Simulation summary

r2SCAN gives Cl(S) in Ba4SSe3 (space group No. 47) (1 in every 4 substituted) a computed widest gap near the Fermi level of 2.389 eV and a computed gap between filled and empty levels of 0.000 eV.
HSE06 gives a Ti5Ru4Rh(101) slab (space group No. 123) (slab thickness = 12.0 Å) a computed band gap of 0.00 eV.
r2SCAN predicts that Sn(Al) in Ag2CuAl (space group No. 99) (1 in every 8 substituted) has a substitution energy of 1.08 eV.
PBEsol predicts that a Ti2VSi2(100) slab (space group No. 127) (slab thickness = 9.6 Å) has a mean distance to the nearest neighbour of 2.466 Å, a distance between the film's outermost nuclei of 8.393 Å and a shortest distance between two atoms of 2.378 Å.
r2SCAN+rVV10 gives Fe(Rh) in RhCu2 (space group No. 164) (1 in every 9 substituted) (remark: doubtful) a spin polarisation near the Fermi level of -13.85 % and a net spin moment of the cell of 4.367 μB.
r2SCAN gives a CaPdNiAl5(100) slab (space group No. 44) (slab thickness = 9.8 Å) a density of states within about 0.2 eV of the Fermi level of 0.492 states/eV per atom.
HSE06 predicts that the (110) surface of Rh2ZnB (space group Cmcm) (5.6 Å film) has a density of states within about 0.2 eV of the Fermi level of 0.298 states/eV per atom.
r2SCAN+SOC predicts that a Sc3In2Se6(010) slab (space group No. 12) (slab thickness = 5.8 Å) (remark: doubtful: it includes the strain energy of another functional's geometry) has a surface energy of 0.85 J/m².